Si₀.₅Ge₀.₅(100)-(2×1), with one F on each dimer atom, etch step F(g) → F (on the site's own Ge), with none of the surface's bonds parted (the first reaction of F• near the Ge-Ge back bond of (*Ge)2GeF2; once the site has reacted with 1 F2), 1.22 nm² cell | r2SCAN+rVV10 (remark: its electronic state is in doubt; one random arrangement of the alloy) | equilibrium length of the newly formed Ge-F bond in the optimized product structure 1.78 Å